r²SCAN gives cubic Co₃CuSi₈ (#221) a shear modulus of 85 GPa and a Young's modulus of 221 GPa.